DFT results

[rev-vdW-DF2] rhombohedral IrNiSi₄ (space group R-3m), external pressure of 2.5 GPa: electronic density of states near the Fermi level (within about 0.2 eV) = 0.223 states/eV per atom
[PW91] RuIrSi4 (space group R-3m), +0.5% biaxial strain in the (0001) plane: electronic density of states near the Fermi level (within about 0.2 eV) = 0.540 states/eV per atom
[SCC-DFTB (tight binding)] 2H-Ag: electronic density of states near the Fermi level (within about 0.2 eV) = 0.354 states/eV per atom, mean Fermi speed = 10.75 10⁵ m/s
[PBEsol] TaW2Ge3Si3 (space group Cm): electronic density of states near the Fermi level (within about 0.2 eV) = 0.252 states/eV per atom